Computed values

Q: What does r2SCAN meta-GGA give for substitutional C on the N site in the TiN(001)/m-HfO2(010)/TiN(001) MIM stack, O-rich by 3.7 per nm² (outermost electrode layer at interface 1, site coordinated by 5 Ti, 9.4×10¹³ cm⁻²) (remark: one site in one model; only its sign was checked against measurements)?
A: The ΔSBH for electrons (positive = increase in effective work function) is 0.00 eV.

Task: estimate the DFT (PBEsol) result for O on N's site in a stack of monoclinic ZrO2(010) between TiN(001) electrodes with 5.5 more O per nm² (electrode side of interface 1, 4.3 Å from the interface, 6 Ti neighbours, 9.2×10¹³ /cm²) (remark: one site in one model; only its sign was checked against measurements).
Answer: ΔSBH for electrons (positive = increase in effective work function) -0.02 eV

Task: estimate the LAK result for O on N's site in a stack of orthorhombic Hf0.5Zr0.5O2 between TiN(111) electrodes with 5.6 more O per nm² (3.5 Å inside the electrode from interface 1, at a site bonded to 6 Ti, 6.3×10¹³ per cm²) (remark: one site in one model; the oxide holds a little charge at the Fermi level; only its sign was checked against measurements).
Answer: ΔSBH for electrons (positive = increase in effective work function) -0.01 eV

Q: What does r2SCAN meta-GGA give for the O vacancy in W(110)/a-Al2O3/W(110) with Δn_O = +6.2 nm⁻² (3.6 angstrom from the electrode's outer atomic plane at interface no. 2, inside non-crystalline Al2O3, bonding partners 3 Al, 8.8×10¹³ per square centimetre) (remark: one site in one model; only metastable here; only its sign was checked against measurements)?
A: The ΔSBH for electrons (positive = increase in effective work function) is -0.11 eV.

Task: estimate the LAK result for the Si_Hf substitution in the TaN(001)/amorphous HfO2/TaN(001) sandwich containing 4.8 extra O per nm² (3.0 angstrom from the electrode's outer atomic plane at interface no. 1, bonding partners 1 N and 6 O, 8.0×10¹³ per square centimetre) (remark: one site in one model; includes a wider rearrangement of the stack; another form of the defect shifts it differently; only its sign was checked against measurements).
Answer: ΔSBH for electrons (positive = increase in effective work function) -0.12 eV

Q: What does LAK give for the C_O substitution in the W(110)/amorphous HfO2/W(110) sandwich containing 6.2 extra O per nm² (1.0 angstrom from the electrode's outer atomic plane at interface no. 1, bonding partners 1 Hf and 2 W, 8.8×10¹³ per square centimetre) (remark: one site in one model; another form of the defect shifts it differently; only its sign was checked against measurements)?
A: The ΔSBH for electrons (positive = increase in effective work function) is -0.04 eV.

Task: estimate the HSE06 hybrid DFT result for interstitial N atom in a symmetric Pt(111)/amorphous HfO2/Pt(111) structure (d = 0.9 Å from the electrode's outermost plane, interface 1, 9.9×10¹³ cm^-2) (remark: one site in one model; run without spin; only its sign was checked against measurements).
Answer: ΔSBH for electrons (positive = increase in effective work function) 0.00 eV

Task: estimate the DFT (PBEsol) result for chlorine substituted for oxygen in a stack of orthorhombic Hf0.5Zr0.5O2 sandwiched between tungsten (001) electrodes (2.3 angstrom from the electrode's outer atomic plane at interface no. 1, bonding partners 2 Hf and 1 W, 7.5×10¹³ per square centimetre) (remark: one site in one model; includes a wider rearrangement of the stack; the oxide holds a little charge at the Fermi level; only its sign was checked against measurements).
Answer: ΔSBH for electrons (positive = increase in effective work function) 0.16 eV

Q: What does r2SCAN meta-GGA give for oxygen vacancy in a metal-insulator-metal structure with amorphous SiO2 and Pt(111) electrodes (1.5 angstrom from the electrode's outer atomic plane at interface no. 1, bonding partners 2 Pt and 1 Si, 9.9×10¹³ per square centimetre) (remark: one site in one model; includes a wider rearrangement of the stack; only its sign was checked against measurements)?
A: The ΔSBH for electrons (positive = increase in effective work function) is 0.07 eV.

Q: What does LAK give for Si on Mo's site in a stack of amorphous Al2O3 between Mo(110) electrodes (at interface 1, in the electrode monolayer next to the oxide, with 3 Al–defect and 10 Mo–defect bonds, 8.9×10¹³ cm⁻²) (remark: one site in one model; includes a wider rearrangement of the stack; only its sign was checked against measurements)?
A: The ΔSBH for electrons (positive = increase in effective work function) is -0.45 eV.

Q: What does HSE06 hybrid DFT give for C on O's site in a stack of amorphous HfO2 between Ti3AlC(001) electrodes (at interface 1, in the electrode monolayer next to the oxide, with 1 Al–defect and 2 Hf–defect bonds, 7.2×10¹³ cm⁻²) (remark: one site in one model; the defect moves or rebonds away from this site; includes a wider rearrangement of the stack; another form of the defect shifts it differently; run without spin; only its sign was checked against measurements)?
A: The ΔSBH for electrons (positive = increase in effective work function) is 0.14 eV.

Q: What does HSE06 hybrid DFT give for O on N's site in a stack of amorphous Al2O3 between TiN(001) electrodes (at interface 1, in the electrode monolayer next to the oxide, with 1 Al–defect and 5 Ti–defect bonds, 8.6×10¹³ cm⁻²) (remark: one site in one model; includes a wider rearrangement of the stack; only its sign was checked against measurements)?
A: The ΔSBH for electrons (positive = increase in effective work function) is -0.06 eV.